{"compound": "Ge2 Hf2 S1 Se1", "space_group": "P4mm, no. 99", "method": "r2SCAN+SOC", "energy relative to the composition-weighted average of HfGeSe and HfGeS in their P4/nmm forms [meV per atom]": 12.02}
{"compound": "Ge4 Hf4 S1 Se3", "space_group": "I4mm, no. 107", "method": "HISS", "energy relative to the composition-weighted average of HfGeSe and HfGeS in their P4/nmm forms [meV per atom]": 9.744}